Calculations on CH₃NCH₂ on the Ru/Si-terminated CsCl-type RuSi(110) surface with r2SCAN+rVV10//rev-vdW-DF2 (remark: the same calculation in rev-vdW-DF2 missed its lab check on binding energies) yield a harmonic free energy of adsorption at 10 Pa and 200 °C of 0.03 eV, a harmonic free energy of adsorption at 10 Pa and 300 °C of 0.31 eV and a harmonic free energy of adsorption at 10 Pa and 400 °C of 0.59 eV.

With r2SCAN+rVV10//rev-vdW-DF2, we obtain for cyclo[CH(SiH3)CHCHCHCH] adsorbed on Si-terminated tetragonal MoSi2(112) (remark: the same calculation in rev-vdW-DF2 missed its lab check on binding energies) a harmonic free energy of adsorption at 10 Pa and 200 °C of -0.37 eV, a harmonic free energy of adsorption at 10 Pa and 300 °C of -0.08 eV and a harmonic free energy of adsorption at 10 Pa and 400 °C of 0.20 eV.

Calculations on SiBr₃N(CH₃)₂ adsorbed on C49 TiSi₂(021) with Si termination (a < c < b setting) with r2SCAN+rVV10//rev-vdW-DF2 (remark: the same calculation in rev-vdW-DF2 missed its lab check on binding energies) yield a harmonic free energy of adsorption at 10 Pa and 200 °C of 0.69 eV, a harmonic free energy of adsorption at 10 Pa and 300 °C of 0.97 eV and a harmonic free energy of adsorption at 10 Pa and 400 °C of 1.26 eV.

With r2SCAN+rVV10//rev-vdW-DF2, we obtain for Al(C2H5)F2 adsorbed on Al-terminated Al3Ti(110) (remark: the same calculation in rev-vdW-DF2 missed its lab check on binding energies) a harmonic free energy of adsorption at 10 Pa and 200 °C of -0.81 eV, a harmonic free energy of adsorption at 10 Pa and 300 °C of -0.53 eV and a harmonic free energy of adsorption at 10 Pa and 400 °C of -0.25 eV.

Calculations on AlCl₃ on the Al/Ni-terminated (110) surface of NiAl with RPBE//rev-vdW-DF2 (remark: the same calculation in rev-vdW-DF2 missed its lab check on binding energies) yield a harmonic free energy of adsorption at 10 Pa and 200 °C of 0.46 eV, a harmonic free energy of adsorption at 10 Pa and 300 °C of 0.70 eV and a harmonic free energy of adsorption at 10 Pa and 400 °C of 0.95 eV.

Calculations on Al(CH3)I2 adsorbed on Al-terminated θ-CuAl2(001) with r2SCAN+rVV10//rev-vdW-DF2 (remark: the same calculation in rev-vdW-DF2 missed its lab check on binding energies) yield a harmonic free energy of adsorption at 10 Pa and 200 °C of -0.54 eV, a harmonic free energy of adsorption at 10 Pa and 300 °C of -0.27 eV and a harmonic free energy of adsorption at 10 Pa and 400 °C of 0.00 eV.

Calculations on MoCl₄ on the Si-terminated (110) surface of Mo₃Si with RPBE//rev-vdW-DF2 (remark: the same calculation in rev-vdW-DF2 missed its lab check on binding energies) yield a harmonic free energy of adsorption at 10 Pa and 200 °C of 0.03 eV, a harmonic free energy of adsorption at 10 Pa and 300 °C of 0.33 eV and a harmonic free energy of adsorption at 10 Pa and 400 °C of 0.62 eV.

Calculations on Mo(N(CH3)2)4 adsorbed on Mo(321) with r2SCAN+rVV10//rev-vdW-DF2 (remark: the same calculation in rev-vdW-DF2 missed its lab check on binding energies; some starts fell apart, so it may be short-lived) yield a harmonic free energy of adsorption at 10 Pa and 200 °C of -3.06 eV, a harmonic free energy of adsorption at 10 Pa and 300 °C of -2.69 eV and a harmonic free energy of adsorption at 10 Pa and 400 °C of -2.33 eV.

Calculations on SiCl3CH3 adsorbed on Si-terminated NiSi2(111) with optB88-vdW//rev-vdW-DF2 (remark: the same calculation in rev-vdW-DF2 missed its lab check on binding energies) yield a harmonic free energy of adsorption at 10 Pa and 200 °C of 0.68 eV, a harmonic free energy of adsorption at 10 Pa and 300 °C of 0.92 eV and a harmonic free energy of adsorption at 10 Pa and 400 °C of 1.16 eV.

With optB88-vdW//rev-vdW-DF2, we obtain for C2H2 adsorbed on Ni/Si-terminated NiSi(111) (remark: the same calculation in rev-vdW-DF2 missed its lab check on binding energies) a harmonic free energy of adsorption at 10 Pa and 200 °C of -1.41 eV, a harmonic free energy of adsorption at 10 Pa and 300 °C of -1.15 eV and a harmonic free energy of adsorption at 10 Pa and 400 °C of -0.89 eV.

Calculations on HF on the Al-terminated (110) surface of Al₃Ta with r2SCAN+rVV10//rev-vdW-DF2 (remark: the same calculation in rev-vdW-DF2 missed its lab check on binding energies) yield a harmonic free energy of adsorption at 10 Pa and 200 °C of 0.60 eV, a harmonic free energy of adsorption at 10 Pa and 300 °C of 0.79 eV and a harmonic free energy of adsorption at 10 Pa and 400 °C of 0.97 eV.

Calculations on SiH₃OH/t-WSi₂(112) (Si-terminated) with optB88-vdW//rev-vdW-DF2 (remark: the same calculation in rev-vdW-DF2 missed its lab check on binding energies) yield a harmonic free energy of adsorption at 10 Pa and 200 °C of 0.61 eV, a harmonic free energy of adsorption at 10 Pa and 300 °C of 0.85 eV and a harmonic free energy of adsorption at 10 Pa and 400 °C of 1.09 eV.

Calculations on SiClI₃ on the Si-terminated (101̄2) surface of TaSi₂ with optB88-vdW//rev-vdW-DF2 (remark: the same calculation in rev-vdW-DF2 missed its lab check on binding energies) yield a harmonic free energy of adsorption at 10 Pa and 200 °C of 0.56 eV, a harmonic free energy of adsorption at 10 Pa and 300 °C of 0.83 eV and a harmonic free energy of adsorption at 10 Pa and 400 °C of 1.09 eV.

With r2SCAN+rVV10//rev-vdW-DF2, we obtain for Pt(111) with adsorbed PtF₅ (remark: the same calculation in rev-vdW-DF2 missed its lab check on binding energies) a harmonic free energy of adsorption at 10 Pa and 200 °C of -2.83 eV, a harmonic free energy of adsorption at 10 Pa and 300 °C of -2.55 eV and a harmonic free energy of adsorption at 10 Pa and 400 °C of -2.27 eV.

Calculations on CH₃OH on the Co/Si-terminated (110) surface of CoSi₂ with rev-vdW-DF2 (remark: this method missed its lab check on binding energies) yield a harmonic free energy of adsorption at 10 Pa and 200 °C of 0.53 eV, a harmonic free energy of adsorption at 10 Pa and 300 °C of 0.77 eV and a harmonic free energy of adsorption at 10 Pa and 400 °C of 1.00 eV.

With rev-vdW-DF2, we obtain for Ir(211) with adsorbed HCN (remark: this method missed its lab check on binding energies) a harmonic free energy of adsorption at 10 Pa and 200 °C of -0.82 eV, a harmonic free energy of adsorption at 10 Pa and 300 °C of -0.58 eV and a harmonic free energy of adsorption at 10 Pa and 400 °C of -0.33 eV.